formula	symmetry	system	functional	result
AlNbO4	Cmmm	+2% biaxial strain in the (100) plane	DFT (PBEsol)	strain energy 14.09 meV per atom; average in-plane stress (σ_xx + σ_yy)/2 (tensile > 0) 10.61 GPa
monoclinic Cd6S3SeTe2	C2	shear strain of +3.6% between the [100] and [010] directions	PET-OMAD-S+D3(BJ) (machine-learned potential)	strain energy 2.093 meV per atom; shear stress component 0.692 GPa